Calculated properties

Task: estimate the r2SCAN result for the neutral cesium vacancy (site 1 of 2) in cesium nickel fluoride (R3m) (supercell size: 30 atoms, reference: pure elements).
Answer: formation energy E_f 5.7 eV

Task: estimate the HSE06 result for Zr3Co2PdAl3 (P-62m) (remark: doubtful: it includes the strain energy of another functional's geometry).
Answer: formation energy -0.6 eV atom⁻¹